Calculated properties

When Si substituting for Ti at the asymmetric 82° grain boundary (-1 3 -2)/(-1 0 1) in C54 TiSi2 (lowest arrangement found, 2.48 antisite atoms per nm², with a the shortest axis and c the longest) is calculated with PBEsol (remark: not checked against measurements), the segregation energy averaged over the antisite atoms (from a substitutional site in bulk TiSi$_{2}$, negative = favourable) is -1.86 eV.